Computed values

Co₂Pd₃Mn₄ (space group C2/m) by DFT (PBEsol) => density of states within about 0.2 eV of the Fermi energy 1.160 states/eV per atom, spin polarisation near the Fermi level 40.84 %, maximum atom-resolved spin moment 3.305 μ_B
Ti₈C₂N₃ (space group C2/m), biaxially strained by +1.5% in the (001) plane by GFN1-xTB (tight binding) => volume 11.7 Å^3/atom